A Co substitutional on Cd (CoCd) in Mg3CdTe4 in #215 (alloy with ordered site occupancies, growth conditions best suited to forming the defect, μ_Co − μ_Co(elemental) = 0 eV, μ_Cd − μ_Cd(elemental) = -0.72 eV) was studied in r2SCAN+rVV10 with HSE06 band edges (remark: the defect may not keep this charge in a larger cell; not checked against measurements), where its charge-state +2 formation energy (EF at the VB maximum) equals 1.04 eV. A Pt interstitial defect (Pt_i) in α-quartz GeO2 (optimal growth conditions for doping, Pt at 0 eV on a chemical-potential scale where the pure element is 0) was studied in r2SCAN with HSE06 band edges (remark: a lower state may be missing; not checked against measurements), where its charge-state +1 formation energy (EF at the VB maximum) equals 0.56 eV and its charge-state 0 formation energy (EF at the VB maximum) equals 3.48 eV. A Ba substitutional on In (BaIn) in InN (Δμ_Ba = -2.6 eV, Δμ_In = 0 eV, relative to the elemental phases) was studied in r2SCAN with HSE06 band edges (remark: an unsure finite-size correction; not converged with the cell's size; the defect may not keep this charge in a larger cell; not checked against measurements), where its charge-state +1 formation energy (EF at the VB maximum) equals 4.80 eV. Within r2SCAN with HSE06 band edges, Li on In's site in InAlP2 in P-4m2 (in the growth that favours it most, with chemical potentials relative to the elements of -1.19 eV for Li and -0.64 eV for In) (remark: not checked against measurements) is found to have a charge-state -2 formation energy (EF at the VB maximum) of 3.67 eV and a formation energy with the Fermi level at midgap of 1.41 eV.